Simulation summary

Calculations on Cs1 F6 Ti1 V1 in Imma, No. 74 with r2SCAN+U yield a largest local moment of 2.23 μB, a μ_0M_s of 0.31 T and an energy by which FM order is favored over the best competing order of 4 meV per magnetic atom.
With r2SCAN meta-GGA, we obtain for Co1 Ga3 Sc1 in Pm-3m, No. 221 a largest local moment of 0.86 μB, a μ_0M_s of 0.05 T, an absolute DOS spin polarization at EF of 7 % and an energy by which FM order is favored over the best competing order of -6 meV per magnetic atom.
Calculations on Cr1 O4 U1 in Pbcn, No. 60 with r2SCAN meta-GGA yield a largest local moment of 2.34 μB, a μ_0M_s of 0.64 T and an energy by which FM order is favored over the best competing order of 5 meV per magnetic atom.
With r2SCAN meta-GGA, we obtain for Cs2 F5 V1 in P4/mmm, No. 123 a largest local moment of 1.52 μB, a μ_0M_s of 0.00 T and an energy by which FM order is favored over the best competing order of -12 meV per magnetic atom.
With r2SCAN meta-GGA, we obtain for Co1 Ni1 Y1 in Imma, No. 74 a largest local moment of 1.56 μB, a μ_0M_s of 0.00 T, an absolute DOS spin polarization at EF of 0.00 % and an energy by which FM order is favored over the best competing order of -13 meV per magnetic atom.
With r2SCAN meta-GGA, we obtain for Ni1 S6 Ti3 in R-3, No. 148 a largest local moment of 0.94 μB, a μ_0M_s of 0.02 T, an absolute DOS spin polarization at EF of 57 % and an energy by which FM order is favored over the best competing order of 14 meV per magnetic atom.
With r2SCAN meta-GGA, we obtain for Cr3 Ga1 N1 in P-4m2, No. 115 a largest local moment of 2.43 μB, a μ_0M_s of 0.00 T, an absolute DOS spin polarization at EF of 0.00 % and an energy by which FM order is favored over the best competing order of -236 meV per magnetic atom.
With r2SCAN meta-GGA, we obtain for Co2 N1 Zr6 in C2/m, No. 12 (remark: the magnetic order is undecided) a largest local moment of 0.95 μB, a μ_0M_s of 0.11 T, an absolute DOS spin polarization at EF of 0.00 % and an energy by which FM order is favored over the best competing order of 1 meV per magnetic atom.
With r2SCAN+U, we obtain for O7 Si2 V2 in P-1, No. 2 a largest local moment of 1.55 μB, a μ_0M_s of 0.00 T and an energy by which FM order is favored over the best competing order of -4 meV per magnetic atom.
Calculations on Co1 Fe1 Y1 in Imma, No. 74 with r2SCAN meta-GGA yield a largest local moment of 2.71 μB, a μ_0M_s of 0.75 T, an absolute DOS spin polarization at EF of 39 % and an energy by which FM order is favored over the best competing order of 112 meV per magnetic atom.
With r2SCAN+U, we obtain for Ga1 O6 V2 in Cm, No. 8 (remark: the magnetic order is undecided) a largest local moment of 0.69 μB, a μ_0M_s of 0.10 T and an energy by which FM order is favored over the best competing order of 0.0 meV per magnetic atom.
Calculations on ScVO3 in Ibca with r2SCAN meta-GGA (remark: the magnetic order is undecided) yield a largest local moment of 1.55 μB, a μ_0M_s of 0.42 T and an energy by which FM order is favored over the best competing order of 0.0 meV per magnetic atom.
Calculations on Cs2 F6 Fe1 Tl1 in Fm-3m, No. 225 with r2SCAN+U yield a largest local moment of 4.08 μB, a μ_0M_s of 0.00 T and an energy by which FM order is favored over the best competing order of -4 meV per magnetic atom.
With r2SCAN+U, we obtain for Fe5 Nb1 O24 P6 in R3, No. 146 (remark: the magnetic order is undecided) a largest local moment of 4.03 μB, a μ_0M_s of 0.13 T and an energy by which FM order is favored over the best competing order of -9 meV per magnetic atom.
Calculations on Cu3MgFe2O8 in C2/m with r2SCANh yield a largest local moment of 3.68 μB and a μ_0M_s of 0.41 T.
Calculations on La2 Ni1 O6 Os1 in P21/c, No. 14 with r2SCAN meta-GGA yield a largest local moment of 1.58 μB, a μ_0M_s of 0.00 T and an energy by which FM order is favored over the best competing order of -36 meV per magnetic atom.